1. methylated amorphous SiO2 (a model of SiOCH), with 2.8 Si-CH3 and 1.4 OH per nm², reaction O-H* + MoCp2H2 → O-MoH2(C5H5)* + CpH (MoCp2H2 = bis(cyclopentadienyl)dihydridomolybdenum), 1.45 nm² cell: ωB97M-V//r2SCAN+rVV10 (remark: r2SCAN+rVV10 missed its lab check on barriers; one patch of a glass that a learned potential made; the slab may have a lower form) activation barrier relative to the adsorbed state 2.08 eV, ΔE‡ relative to the separated reactants 1.13 eV